{"formula": "K2LiP", "sg": "R3m", "xc": "PBEsol", "bulk modulus [GPa]": 8}
{"formula": "Pt6AuSb", "sg": "Fm-3m", "xc": "SCAN", "density of states within about 0.2 eV of the Fermi level [states/eV per atom]": 0.798}
{"formula": "InGa6P7", "sg": "R3m", "case": "-2% biaxial strain in the (0001) plane", "xc": "r2SCAN", "energy relative to the unstrained cell [meV/atom]": 10.52, "mean in-plane stress, positive in tension [GPa]": -4.143}
{"formula": "In3GaP4", "sg": "Amm2", "xc": "r2SCAN+D3(BJ)-ATM", "volume [Å³/atom]": 24.1}
{"formula": "VCuAs", "sg": "P4/nmm", "xc": "N12", "computed band gap [eV]": 0.00}
{"formula": "MgCdSn2P4", "sg": "I-4", "xc": "PBEsol", "energy of formation [eV/atom]": -0.20}
{"formula": "Ag2ZnSiS4", "sg": "Pmn2_1", "xc": "r2SCAN", "static permittivity": 8.5}
{"formula": "LaCu2Si", "sg": "R-3m", "xc": "HSE06", "computed band gap [eV]": 0.00}
{"formula": "Zr3Sn", "sg": "Cmcm", "case": "constrained to the Ti3Sn lattice", "xc": "PET-OMat-S (machine-learned potential)", "remark": "without LO-TO splitting", "top optical phonon [cm-1]": 278}
{"formula": "BaCa2Bi2", "sg": "P-3m1", "xc": "HSE06", "computed band gap [eV]": 1.62}
{"formula": "Mo2TaNbC4", "sg": "Pmmm", "xc": "HSE06", "energy of formation [eV/atom]": -0.26}
{"formula": "In2GaAlP4", "sg": "P3m1", "case": "pressure: 4 GPa", "xc": "PBEsol", "lowest optical phonon at the zone centre (negative if imaginary) [cm⁻¹]": 39.81}
{"formula": "Na2ScMnSe4", "sg": "P2/m", "xc": "PET-OMat-S (machine-learned potential)", "energy of formation [eV/atom]": -1.14}
{"formula": "La3Ag", "sg": "P4/mmm", "xc": "r2SCAN", "energy of formation [eV/atom]": -0.12}
{"formula": "MnPt5", "sg": "P4/mmm", "xc": "MGGAC", "remark": "not the ground state", "density of states within about 0.2 eV of the Fermi level [states/eV per atom]": 1.142, "spin polarisation near the Fermi level [%]": 2.18, "largest spin moment on one atom [μB]": 4.082}
{"formula": "AlRh", "sg": "I4_1/amd", "xc": "SCAN", "density of states within about 0.2 eV of the Fermi level [states/eV per atom]": 0.796, "mean Fermi velocity [10⁵ m/s]": 4.161}
{"formula": "V", "sg": "Pm-3n", "xc": "PBEsol+DMFT", "largest lasting moment of a d shell in the paramagnet [μB]": 0.332, "largest instantaneous moment of a d shell [μB]": 1.952, "mass enhancement of the quasiparticles": 1.338}
{"formula": "Sc4LaBi3O12", "sg": "P1", "xc": "HSE06", "computed band gap [eV]": 4.15}
{"formula": "Sn2SeS3", "sg": "R-3m", "xc": "PBEsol", "remark": "doubtful", "static permittivity": 14.7}
{"formula": "ScTiAl6", "sg": "Fm-3m", "xc": "PBEsol", "volume [Å³/atom]": 16.1}
{"formula": "MgAg2SiSSe3", "sg": "Cm", "xc": "BLYP", "volume [Å³/atom]": 26.3}
{"formula": "LuBiO3", "sg": "R-3", "xc": "HSE06", "computed band gap [eV]": 3.70}
{"formula": "BeAg2TiS4", "sg": "I-42m", "case": "-2% uniaxial strain along [100]", "xc": "PET-OMat-S (machine-learned potential)", "energy relative to the unstrained cell [meV/atom]": 0.923, "uniaxial stress, positive in tension [GPa]": -0.718}
{"formula": "Mo2IrRh", "sg": "I4/mmm", "xc": "MACE-MPA-0 (machine-learned potential)", "elastic constant C44 [GPa]": 196.2, "Poisson's ratio (Hill average)": 0.267, "longitudinal speed of sound in a polycrystal [km/s]": 6.307, "transverse speed of sound in a polycrystal [km/s]": 3.555, "elastic Debye temperature [K]": 478.7}